| Formula | Space group | System | Functional | Remark | Net magnetic moment [μB per atom] | experimental value |
|---|---|---|---|---|---|---|
| Sr₂ZrIrO₆ | C2/m | at 2 GPa | DFT (PBEsol) | - | 0.06 | - |
| HfVSn₂S₈ | P3m1 | -0.5% biaxial strain in the (0001) plane | DFT-LDA | doubtful: the smearing may have much effect on the result | 0.09 | - |
| MnPtNi₂ | P4/mmm | at 2.5 GPa | DFT (PBEsol) | - | 1.13 | - |
| L12 Mn3Ge | Pm-3m | - | r2SCAN+SOC | - | 2.35 | Mn3Ge (D0_22, I4/mmm): saturation moment per atom = 0.23 μB (298 K, composition Mn3.4Ge) |
| RhCo3 | P-6m2 | -0.5% uniaxial strain along [0001] | DFT (PBEsol) | - | 1.38 | - |
| Cs₂RuCl₅Br | I4mm | -0.75% uniaxial strain along [100] | DFT (PBEsol) | - | 0.22 | - |
| TiMnIrRu | F4̄3m | - | HSE06 hybrid DFT | - | 1.05 | - |
| Nd₂FeCrO₆ | P4/mmm | - | r2SCAN+rVV10 | - | 1.36 | - |
| Na₂LiTiCl₆ | P3̄m1 | - | PBEsol+SOC | - | 0.10 | - |
| MnCoNbSi2 | I-4m2 | on the lattice of MnCoZrSi2 | SOGGA | - | 0.34 | - |
| SrCuO2 | Cmcm | -1% uniaxial strain along [010] | DFT-LDA | - | 0.00 | - |
| Pt₂NiGa | P4/mmm | - | DFT (PBEsol) | - | 0.00 | - |